interstitial H near the polar-face SiO₂/4H-SiC interfaces, model 3, a-SiO₂ on 4H-SiC(0001), Si face, interface 1, 1.2 Å into the SiO₂, neighbours 1 C at q = +1, 1 Si at q = -1 | HSE06 (remark: one site in one model; this method missed its lab check) | Et − Ev (0/-1), a-SiO₂: 5.28 eV | depth of the (0/-1) defect level below the conduction band edge of amorphous SiO₂: 2.19 eV